{"formula": "triclinic RbPbSbBr5Cl", "sg": "P1, No. 1", "xc": "HSE", "density [g/cm³]": 3.780, "mean distance to the nearest neighbour [Å]": 2.838, "lattice constant a [Å]": 7.416, "lattice constant b [Å]": 7.601, "lattice constant c [Å]": 7.634}
{"formula": "monoclinic HfTaPt10", "sg": "C2/m, No. 12", "xc": "HSE12s", "calculated band gap [eV]": 0.00}
{"formula": "CaAl2Si2-type BaMg2As2", "xc": "GGA-PBEsol", "energy relative to the I4/mmm structure [meV/atom]": -29.55}
{"formula": "rhombohedral Si5GeSn4", "sg": "R3m, No. 160", "case": "1 GPa", "xc": "GGA-PBEsol", "density of states within about 0.2 eV of the Fermi level [states/eV per atom]": 0.030}
{"formula": "orthorhombic V2MoO8", "sg": "Cmm2, No. 35", "case": "-2.25% uniaxial deformation along [010], cell otherwise fixed", "xc": "r²SCAN", "remark": "without LO-TO splitting", "highest zone-center phonon [cm-1]": 1017}
{"formula": "monoclinic SrAsH", "sg": "P2_1/m, No. 11", "case": "under biaxial strain of +0.8% in the (010) plane", "xc": "PET-OMAD-S (machine-learned potential)", "remark": "without LO-TO splitting", "highest zone-center phonon [cm-1]": 1884}
{"formula": "rhombohedral Ti2CO", "sg": "R3m, No. 160", "xc": "GGA-PBEsol", "lowest optical phonon at the zone centre (negative if imaginary) [cm⁻¹]": 242.0}
{"formula": "Ca2Pd3As", "sg": "R-3m", "xc": "HSE", "remark": "without LO-TO splitting", "highest zone-center phonon [cm-1]": 224}